Computed values

We ran transition-state theory on rev-vdW-DF2//r2SCAN+rVV10 on the reaction Cu(dmap)2 → Cu(dmap)* + dmap* (Cu(dmap)2 = bis(1-dimethylamino-2-propoxo)copper) at a full inhibitor layer of aniline (bound by aniline → C6H6N* + ½ H2; 4.5 per nm²) on bare (100) face of TiN (1.78 nm² cell, gas at 10 Pa) (remark: not checked against measurements; a surface atom is drawn up, over an unknown barrier; from a constrained structure, not a true saddle; its electronic state is in doubt; the final products' energy is unknown; with estimated vibrations) and found that its log₁₀ of the net reaction rate per surface site (s⁻¹) at 150 °C, side reactions ignored is -53.9, its log₁₀ of the net reaction rate per surface site (s⁻¹) at 250 °C, side reactions ignored is -44.2 and its log₁₀ of the net reaction rate per surface site (s⁻¹) at 350 °C, side reactions ignored is -37.6. When the reaction [C7H5O2]* + MoO2Cl2 → Cl* + [C7H5O2]MoO2Cl* at a full inhibitor layer of benzoic acid (bound by PhCOOH → C7H5O2* + ½ H2; 2.0 per nm²) on bare Mo(110) (1.54 nm² cell, gas at 10 Pa) is calculated with transition-state theory on optB88-vdW//r2SCAN+rVV10 (remark: not checked against measurements; a lower path may exist; from a constrained structure, not a true saddle; the product can fall back, so it assumes a further step that takes 1 s; the top may be a constrained point on the way into the layer; with estimated vibrations), the log₁₀ of the net reaction rate per surface site (s⁻¹) at 250 °C, side reactions ignored is -8.3, the log₁₀ of the net reaction rate per surface site (s⁻¹) at 400 °C, side reactions ignored is -7.2 and the log₁₀ of the net reaction rate per surface site (s⁻¹) at 550 °C, side reactions ignored is -8.3. When the reaction AlEt3 → C6H14Al* + H* (by C-H scission; AlEt3 = triethylaluminium) at a full inhibitor layer of aniline (bound by aniline → C6H6N* + ½ H2; 2.7 per nm²) on bare W(110) (1.48 nm² cell, gas at 10 Pa) is calculated with transition-state theory on rev-vdW-DF2//r2SCAN+rVV10 (remark: not checked against measurements; an unconfirmed saddle; assumes that the H is carried off; the inhibitors move aside, over an unknown barrier; with estimated vibrations), the log₁₀ of the net reaction rate per surface site (s⁻¹) at 150 °C, side reactions ignored is -7.6, the log₁₀ of the net reaction rate per surface site (s⁻¹) at 250 °C, side reactions ignored is -6.8 and the log₁₀ of the net reaction rate per surface site (s⁻¹) at 350 °C, side reactions ignored is -6.2. We ran transition-state theory on optB88-vdW//r2SCAN+rVV10 on the reaction O-H* + MoCl5 → O-MoCl4* + HCl at a full inhibitor layer of trimethoxy(phenyl)silane (bound by SiPh(OMe)3 + H* → SiC8H11O2* + CH4O; 1.8 per nm²), less one molecule per cell, on a-Al2O3 (7.2 OH/nm²) (1.11 nm² cell, gas at 10 Pa) (remark: not checked against measurements; one patch of a glass that a learned potential made; the slab has a lower form; with estimated vibrations) and found that its log₁₀ of the net reaction rate per surface site (s⁻¹) at 250 °C, side reactions ignored is 4.1, its log₁₀ of the net reaction rate per surface site (s⁻¹) at 400 °C, side reactions ignored is 4.1 and its log₁₀ of the net reaction rate per surface site (s⁻¹) at 550 °C, side reactions ignored is 4.0. When the reaction RuO4 → RuO3* + O* on clean (10-10) surface of ruthenium (0.92 nm² cell, gas at 10 Pa) is calculated with transition-state theory on r2SCAN+rVV10 (remark: this method missed its lab check on sticking probabilities; a bond of the adsorbed molecule is much longer than in the gas; a higher saddle may lie on the way; other bonds change too; r2SCAN+rVV10's magnetism here may be an artefact; the product can fall back, so it assumes a further step that takes 1 s), the log₁₀ of the net reaction rate per surface site (s⁻¹) at 150 °C, side reactions ignored is -2.9, the log₁₀ of the net reaction rate per surface site (s⁻¹) at 250 °C, side reactions ignored is -2.3, the log₁₀ of the net reaction rate per surface site (s⁻¹) at 350 °C, side reactions ignored is -1.9 and the log₁₀ of the net reaction rate per surface site (s⁻¹) at 450 °C, side reactions ignored is -1.6. When the reaction O-H* + Ni(dmap)2 → O-Ni(dmap)* + Hdmap (Ni(dmap)2 = bis(1-dimethylamino-2-propoxo)nickel) on SiOCH model surface of methylated a-SiO2 (2.8 Si-CH3/nm², 1.4 OH/nm²) (1.45 nm² cell, gas at 10 Pa) is calculated with transition-state theory on ωB97M-V//r2SCAN+rVV10 (remark: r2SCAN+rVV10 missed its lab check on sticking probabilities; a lower path may exist; a spin crossing wasn't calculated; one patch of a glass that a learned potential made; the slab may have a lower form), the log₁₀ of the net reaction rate per surface site (s⁻¹) at 150 °C, side reactions ignored is 4.1, the log₁₀ of the net reaction rate per surface site (s⁻¹) at 250 °C, side reactions ignored is 4.1, the log₁₀ of the net reaction rate per surface site (s⁻¹) at 350 °C, side reactions ignored is 4.1 and the log₁₀ of the net reaction rate per surface site (s⁻¹) at 450 °C, side reactions ignored is 4.1. We ran transition-state theory on optB88-vdW//r2SCAN+rVV10 on the reaction HfCl4 → HfCl3* + Cl* at a full inhibitor layer of FC6H4NH2 (bound by FC6H4NH2 + OH* → C6H5NF* + H2O; 3.3 per nm²) on a-HfO2 (6.7 OH/nm²) (1.19 nm² cell, gas at 10 Pa) (remark: not checked against measurements; from a constrained structure, not a true saddle; one patch of a glass that a learned potential made; the top may be a constrained point on the way into the layer; the top of the way in, as none of the reaction's own was located; with estimated vibrations) and found that its log₁₀ of the net reaction rate per surface site (s⁻¹) at 150 °C, side reactions ignored is -3.2, its log₁₀ of the net reaction rate per surface site (s⁻¹) at 250 °C, side reactions ignored is -2.7 and its log₁₀ of the net reaction rate per surface site (s⁻¹) at 350 °C, side reactions ignored is -2.6. We ran transition-state theory on rev-vdW-DF2//r2SCAN+rVV10 on the reaction CoCp2 → C10H9Co* + H* (by C-H scission; CoCp2 = bis(cyclopentadienyl)cobalt) at a full inhibitor layer of acetic acid (bound by AcOH → C2H3O2* + ½ H2; 6.8 per nm²) on clean (0001) surface of cobalt (1.47 nm² cell, gas at 10 Pa) (remark: not checked against measurements; an unconfirmed saddle; assumes that the H is carried off; its electronic state is in doubt; the inhibitors move aside, over an unknown barrier; with estimated vibrations) and found that its log₁₀ of the net reaction rate per surface site (s⁻¹) at 150 °C, side reactions ignored is -28.7, its log₁₀ of the net reaction rate per surface site (s⁻¹) at 250 °C, side reactions ignored is -23.5 and its log₁₀ of the net reaction rate per surface site (s⁻¹) at 350 °C, side reactions ignored is -19.9. When the reaction Ru(chd)(CO)2* + H2 → Ru(chd)(CO)(H2)* + CO on β-Si3N4(0001) with 6.0 OH and 6.0 NH per nm², carrying the product of Ru(chd)(CO)3 → Ru(chd)(CO)2* + CO (1.50 nm² cell, gas at 10 Pa) is calculated with transition-state theory on HSE06-D3(BJ)//r2SCAN+rVV10 (remark: not checked against measurements; the reference surface relaxed to a lower form; the slab has a lower form; with estimated vibrations), the log₁₀ of the net reaction rate per surface site (s⁻¹) at 150 °C, side reactions ignored is -16.0, the log₁₀ of the net reaction rate per surface site (s⁻¹) at 250 °C, side reactions ignored is -12.3, the log₁₀ of the net reaction rate per surface site (s⁻¹) at 350 °C, side reactions ignored is -9.8 and the log₁₀ of the net reaction rate per surface site (s⁻¹) at 450 °C, side reactions ignored is -8.0. We ran transition-state theory on optB88-vdW//r2SCAN+rVV10 on the reaction O-[C6H11]* + MoO2Cl2 → O-MoOCl2(O[C6H11])* at a full inhibitor layer of 3-hexyne (bound by hexyne + H* → C6H11*; 2.7 per nm²) on amorphous WO3 with 4.1 OH per nm² (a model of tungsten's native oxide) (1.46 nm² cell, gas at 10 Pa) (remark: not checked against measurements; a surface atom is drawn up, over an unknown barrier; from a constrained structure, not a true saddle; its electronic state is in doubt; one patch of a glass that a learned potential made; the product can fall back, so it assumes a further step that takes 1 s; with estimated vibrations) and found that its log₁₀ of the net reaction rate per surface site (s⁻¹) at 250 °C, side reactions ignored is -21.7, its log₁₀ of the net reaction rate per surface site (s⁻¹) at 400 °C, side reactions ignored is -18.4 and its log₁₀ of the net reaction rate per surface site (s⁻¹) at 550 °C, side reactions ignored is -17.5. We ran transition-state theory on optB88-vdW//r2SCAN+rVV10 on the reaction Co(CO)3(NO) → Co(CO)3* + NO* at a full inhibitor layer of aniline (bound by aniline → C6H6N* + ½ H2; 5.4 per nm²), less one molecule per cell, on clean (111) surface of copper (1.48 nm² cell, gas at 10 Pa) (remark: not checked against measurements; from a constrained structure, not a true saddle; the product can fall back, so it assumes a further step that takes 1 s; the top may be a constrained point on the way into the layer; with estimated vibrations) and found that its log₁₀ of the net reaction rate per surface site (s⁻¹) at 150 °C, side reactions ignored is -30.6, its log₁₀ of the net reaction rate per surface site (s⁻¹) at 250 °C, side reactions ignored is -27.2 and its log₁₀ of the net reaction rate per surface site (s⁻¹) at 350 °C, side reactions ignored is -24.9. When the reaction Si-H* + Ru(dmbd)(CO)3 → Si-Ru(CO)3(dmbd·H)* (Ru(dmbd)(CO)3 = tricarbonyl(2,3-dimethylbutadiene)ruthenium) on H-passivated Si(110) with a single H bonded to every outermost Si atom (1.25 nm² cell, gas at 10 Pa) is calculated with transition-state theory on r2SCAN+rVV10 (remark: this method missed its lab check on sticking probabilities; the product can fall back, so it assumes a further step that takes 1 s; with estimated vibrations), the log₁₀ of the net reaction rate per surface site (s⁻¹) at 150 °C, side reactions ignored is -18.4, the log₁₀ of the net reaction rate per surface site (s⁻¹) at 250 °C, side reactions ignored is -17.5, the log₁₀ of the net reaction rate per surface site (s⁻¹) at 350 °C, side reactions ignored is -16.9 and the log₁₀ of the net reaction rate per surface site (s⁻¹) at 450 °C, side reactions ignored is -16.4.